## first transition state in the aqueous cleavage of the Si-O bond of Si(CH2SiH3)(OH)2-OSiH3 (a cluster model of a low-k film or a silane's monolayer) by F⁻, 3 further explicit waters, etchant at 1 mol/L, associative path; at this point: Si-F forms
B3LYP-D4/C-PCM results
distance between the central Si and the leaving O: 1.701 Å
unsigned wavenumber of the imaginary mode: 123 cm^-1
length of the forming Si–F bond: 2.151 Å
angle between the incoming and leaving groups at the reaction center: 174 °

## first transition state in the aqueous cleavage of the Si-O bond of SiH2(SiH3)-OH (a cluster model of silicon) by HF2⁻, 3 further explicit waters, etchant at 1 mol/L, associative path; at this point: Si-F forms
B3LYP-D4/C-PCM results
distance between the central Si and the leaving O: 1.693 Å
unsigned wavenumber of the imaginary mode: 72 cm^-1
length of the forming Si–F bond: 2.411 Å
angle between the incoming and leaving groups at the reaction center: 80 °

## the fourth transition state in the aqueous cleavage of the Si-O bond of Si(OSiH3)2(OH)-OSiH3 (a cluster model of SiO2) by water (helped by F⁻), 3 further explicit waters, etchant at 1 mol/L, associative path; at this point: Si-O breaks
B3LYP-D4/C-PCM results
distance between the central Si and the leaving O: 2.210 Å
unsigned wavenumber of the imaginary mode: 90 cm^-1

## third intermediate in the aqueous cleavage of the Si-O bond of SiF3-OSi(NH2)3 (a cluster model of silicon oxynitride) by OH⁻, 3 further explicit waters, etchant at 1 mol/L, associative path; at this point: adduct
B3LYP-D4/C-PCM results
distance between the central Si and the leaving O: 1.733 Å

## second transition state in the aqueous cleavage of the Si-O bond of SiF3-OSiH3 (a cluster model of SiO2) by F⁻ with NH4⁺, 3 further explicit waters, etchant at 1 mol/L, its parts already together, associative path; at this point: Si-O forms
B3LYP-D4/C-PCM results
distance between the central Si and the leaving O: 1.682 Å
unsigned wavenumber of the imaginary mode: 96 cm^-1
length of the forming Si–O bond: 2.894 Å
angle between the incoming and leaving groups at the reaction center: 76 °

## the intermediate in the aqueous cleavage of the Si-O bond of Si(OH)2F-OSiH3 (a cluster model of SiO2) by acid hydrolysis with H3O⁺, no further explicit waters, etchant at 1 mol/L, associative path; at this point: adduct
B3LYP-D4/C-PCM results
distance between the central Si and the leaving O: 1.872 Å

## fourth transition state in the aqueous cleavage of the Si-O bond of SiF3-OB(OH)2 (a cluster model of borosilicate glass) by H3PO4, 3 further explicit waters, etchant at 1 mol/L, associative path; at this point: H transfer
B3LYP-D4/C-PCM results
distance between the central Si and the leaving O: 2.008 Å
unsigned wavenumber of the imaginary mode: 476 cm^-1

## the third intermediate in the aqueous cleavage of the Si-O bond of Si(OSiH3)(OH)2-OSiH3 (a cluster model of SiO2) by HF with HCl, 3 further explicit waters, etchant at 1 mol/L, its parts already together, associative path; at this point: adduct
B3LYP-D4/C-PCM results
distance between the central Si and the leaving O: 1.991 Å
Si–F bond distance (new bond): 1.676 Å
angle between the newly formed bond and the leaving-group bond: 179 °

## first intermediate in the aqueous cleavage of the Si-O bond of SiF3-OSi(OSiH3)3 (a cluster model of SiO2) by HF with H3O⁺, 3 further explicit waters, etchant at 1 mol/L, its parts already together, associative path; at this point: adduct
B3LYP-D4/C-PCM results
distance between the central Si and the leaving O: 1.650 Å

## second transition state in the aqueous cleavage of the Si-O bond of Si(OH)-O at a corner of the prism Si6O9, on the edge between its two triangles, whose other corners bear H (a cluster model of SiO2) by water, 3 further explicit waters, in pure water, associative path; at this point: 2 H transfers
B3LYP-D4/C-PCM results
distance between the central Si and the leaving O: 1.684 Å
unsigned wavenumber of the imaginary mode: 613 cm^-1

## first transition state in the aqueous cleavage of the Si-O bond of SiH3-OH by HF, 3 further explicit waters, etchant at 1 mol/L, associative path; at this point: Si-F forms and 2 H transfers
B3LYP-D4/C-PCM results
distance between the central Si and the leaving O: 1.785 Å
unsigned wavenumber of the imaginary mode: 565 cm^-1
length of the forming Si–F bond: 1.916 Å
angle between the incoming and leaving groups at the reaction center: 173 °

## first transition state in the aqueous cleavage of the Si-O bond of Si(OH)F2-OSiH3 (a cluster model of SiO2) by HF with HCl, 3 further explicit waters, etchant at 1 mol/L, its parts already together, associative path; at this point: Si-F forms and H transfer
B3LYP-D4/C-PCM results
distance between the central Si and the leaving O: 1.602 Å
unsigned wavenumber of the imaginary mode: 193 cm^-1
length of the forming Si–F bond: 2.308 Å
angle between the incoming and leaving groups at the reaction center: 81 °